DFT results

PBEsol gives AlLu$_{3}$N (Pm$\bar{3}$m) a ρ of 9.785 g/cm3, a mean nearest-neighbour (NN) spacing of 2.479 Å, an a-axis lattice constant of 4.579 Å and an average distance from the Lu site to its 2 nearest neighbors of 2.290 Å.
Experimentally, TiC (Fm-3m) has a density of 4.938 g/cm³ (NaCl type, X-ray density) and a = 4.325 Å (fcc (rock-salt)). PBEsol predicts that B1 TiC has a ρ of 5.009 g/cm3, a mean nearest-neighbour (NN) spacing of 2.149 Å, an a-axis lattice constant of 4.298 Å and an average distance from the Ti site to its 6 nearest neighbors of 2.149 Å.